At the HSE06 hybrid DFT level, H interstitial near the amorphous Al2O3/amorphous SiO2 interface (distance to interface 2 = 3.6 Å, in a-SiO2, CN(O) = 1 at q = +1, CN(Si) = 1 at q = -1) (remark: one site in one model; this method missed its lab check) shows a transition level above valence band of amorphous Al2O3 (+1/-1) of 4.10 eV, a transition level below conduction band of amorphous Al2O3 (+1/-1) of 1.34 eV, a transition level above valence band of amorphous SiO2 (+1/-1) of 4.59 eV and a transition level below conduction band of amorphous SiO2 (+1/-1) of 2.88 eV.